## Sn2ZrPtS4Se4, neutral vacancy on the Sn sublattice (V(Sn)) in a sheet, 36 atoms/cell
r2SCAN results
thickness between the outermost atoms: 3.504 Å
average outward movement of the atoms coordinating the defect site: -0.158 Å
largest host-atom relaxation distance: 1.143 Å

## Ni2PdSb4 in C2/m
PBEsol results
mean nearest-neighbour (NN) distance of nickel for a coordination number of 8: 2.685 Å
mean nearest-neighbour (NN) distance of palladium for a coordination number of 8: 2.765 Å

## monoclinic InGa2ScO6 in No. 8
HSE06 results
calculated E_gap: 4.29 eV

## SiGe in P21/m, Bi substituting for Ge (next to 3 Ge and 1 Si), under -1.2% of biaxial strain in the (001) plane ({110} on the underlying cubic axes), 1 in 16
PBE results
substitution energy: 1.51 eV